A Zn atom (bonded to 5 O at 1.91 to 2.35 Å) in low-density amorphous InGaZnO4 (4.75 g/cm³) (defect-free, quenched sample 8) was studied in r2SCAN with semicore states (remark: such values missed their lab check; a learned potential made the glass), where its nuclear quadrupole coupling constant C_Q of ⁶⁷Zn equals -34.6 MHz.